Task: estimate the rev-vdW-DF2 result for the band of the antisymmetric Hf-O stretch of O bonded to Hf and Zr (mixed with the Zr-O stretch of O bonded to Hf and Zr; antisymmetric Zr-O stretch of O bonded to Hf and three Zr; 2 modes per cell) at the reacting site after the step O-H* + O-HfCl3* → (O)2HfCl2* + HCl (earlier: HfCl4 binds at O-H and loses Cl as HCl) on hydroxylated monoclinic ZrO<sub>2</sub>(-111) (bridging OH density 4.5 nm⁻²) (1.3 nm² supercell) (remark: not checked against measurements; the product may have lower forms; less sure, as it couples to atoms that were held).
Answer: IR intensity per cell from the dynamic dipole normal to the surface 6.1 km/mol

Task: estimate the r2SCAN meta-GGA result for an O atom (bonded to 3 Ga; 3.38 Å from the defect) at interstitial H (charge +1; as a hydroxyl; nearest metals Ga at 2.3 Å, Ga at 2.6 Å, In at 2.7 Å, Zn at 3.0 Å and Ga at 3.2 Å) in a-In–Ga–Zn–O with cation ratio In:Ga:Zn = 1:4:1 (remark: not checked against measurements; a learned potential made the glass; without the cell's charged background, about 0.2 eV higher per unit of positive charge; with the core hole its sign may differ).
Answer: initial-state O 1s core-level shift (CLS) from the mean O binding energy in the defect-free film 0.70 eV and O 1s binding energy shift without final-state effects, relative to the same atom in the absence of the defect 0.13 eV

Q: What does optB86b-vdW on r2SCAN geometries give for solute Ir atoms in diniobium nitride (No. 162) (chemical-potential range limited by precipitation of the pure elements or by vacancies forming spontaneously, without other compounds as competing phases) (remark: the same calculation in r2SCAN missed its lab check)?
A: The activation energy for Nb-vacancy-mediated diffusion at equilibrium under Nb-rich conditions, referenced to the most stable site is 5.46 eV and the activation energy for Nb-vacancy-mediated diffusion at equilibrium under N-rich conditions, referenced to the most stable site is 3.88 eV.

Q: What does r2SCAN meta-GGA give for a Zn atom (bonded to 4 O; 3.75 Å from the defect) at an O vacancy (charge 0; the missing O was bonded to 2 Ga and 1 Zn; nearest metals Ga at 1.5 Å, Ga at 1.6 Å, Zn at 2.4 Å, Zn at 3.1 Å and Ga at 3.2 Å) in amorphous GaZnO_x (Ga/Zn = 2/1) (remark: not checked against measurements; a learned potential made the glass; with the core hole its sign may differ)?
A: The initial-state Zn 1s core-level shift (CLS) from the mean Zn binding energy in the defect-free film is 0.10 eV and the Zn 1s binding energy shift without final-state effects, relative to the same atom in the absence of the defect is -0.13 eV.

Q: What does HSE06 hybrid DFT give for Ca replacing Al next to La replacing Al in corundum (alumina) (charge 0, spin 1/2, about C1 symmetry, nucleus: O with 3 Al at 1.86 to 1.96 Å and 1 Ca at 2.47 Å, with the most spin)?
A: The smallest-magnitude principal value of the ¹⁷O hyperfine tensor is 16.9 MHz, the ¹⁷O principal hyperfine coupling constant (middle by magnitude) is 17.3 MHz, the ¹⁷O principal hyperfine coupling constant (largest in magnitude) is -219 MHz and the core spin-polarisation contribution to A<sub>iso</sub>(¹⁷O) is 66.3 MHz.

Task: estimate the DFT-LDA result for Be/Zr co-substituted wurtzite GaN with cation-site fractions of 25% Be and 25% Zr (zero stress, one Ga<sub>24</sub>Be<sub>12</sub>Zr<sub>12</sub>N<sub>48</sub> special quasirandom structure (SQS)) (remark: the same calculation in r2SCAN+rVV10 missed its lab check).
Answer: electronic dielectric constant in the basal plane 6.68 and ε<sub>∞</sub> parallel to c 6.83

Q: What does RPBE//rev-vdW-DF2 give for AlI<sub>3</sub> on NiAl(110) with mixed Al/Ni termination and a Me-amd precoverage of 3.0 per nm² (1.64 nm² cell, Me-amd: N,N'-dimethylacetamidinate) (remark: the same calculation in rev-vdW-DF2 missed its lab check on clean surfaces; a pose with a barely broken bond is lower; an adsorbed state may be short-lived; it may split as it lands; the clean surface's cell may differ in width; it binds differently on the clean surface)?
A: The ΔE<sub>ads</sub> relative to the clean surface (positive = weaker adsorption) is 0.97 eV.

Task: estimate the TASK result for a Ge vacancy near the interface of SiO2 on Si0.75Ge0.25(110) strained to Si (4.6 Å into the Si0.75Ge0.25 from interface 2, at a site bonded to 4 Si) (remark: one site in one model; a nearby site is lower; a lower state of another sort isn't counted; includes a wider rearrangement of the stack; the carrier is trapped on other atoms nearby; its rebonding leaves an atom further out short of a bond; the same calculation in HSE06 missed its lab check).
Answer: effective correlation energy U for defect charge q = -1 -3.24 eV